Calculated properties

LaZr2Ga2 (I4/mmm) | r²SCAN | real relative permittivity (n² − k²) at 633 nm 5.0 | imaginary part of the dielectric constant at a wavelength of 633 nm 13
Cu3Ag (P-1) | r²SCAN | real relative permittivity (n² − k²) at 633 nm -10 | imaginary part of the dielectric constant at a wavelength of 633 nm 6.3
YAu8In2 (C2/m) | r²SCAN | real relative permittivity (n² − k²) at 633 nm -9.3 | imaginary part of the dielectric constant at a wavelength of 633 nm 19
V2CuSn (P4/mmm) | r²SCAN | real relative permittivity (n² − k²) at 633 nm 12 | imaginary part of the dielectric constant at a wavelength of 633 nm 24
Mg2Pd2Au (C2/m) | r²SCAN | real relative permittivity (n² − k²) at 633 nm -8.9 | imaginary part of the dielectric constant at a wavelength of 633 nm 9.1
La2Cu6P5 (I4/mmm) | r²SCAN | real relative permittivity (n² − k²) at 633 nm 1.4 | imaginary part of the dielectric constant at a wavelength of 633 nm 8.9
Pt7Ge (Fm-3m) | r²SCAN | real relative permittivity (n² − k²) at 633 nm -8.5 | imaginary part of the dielectric constant at a wavelength of 633 nm 24
LiMgPtSn (F-43m) | r²SCAN | real relative permittivity (n² − k²) at 633 nm -2.0 | imaginary part of the dielectric constant at a wavelength of 633 nm 1.6